DFT results

Compound  Space group  Functional  Effective mass of electrons [m_0]
CsMgInCl6  P312  r2SCAN+rVV10  0.97